Computed values

| compound | system | method | remark | core-level Ti 2p binding-energy shift (relative to the same atom without the defect) [eV] |
|---|---|---|---|---|
| TiN(111)/o-Hf0.5Zr0.5O2/TiN(111) capacitor | Ti atom (bonded to 3 N at 2.04 to 2.13 Å, 1 O at 2.25 Å and 1 Si at 2.57 Å; bonded to the added Si; in the electrode's outer plane that the polarization points towards) at Si on Zr's site (2.1 Å into the orthorhombic Hf0.5Zr0.5O2 from the electrode's outer plane that the polarization points towards) in a stack | LAK ΔSCF on r2SCAN geometries | atoms' shifts narrowly missed their lab check; one small model of the interface; includes a wider rearrangement of the stack; atoms move off their sites; the stack's own moments are left out | -0.34 |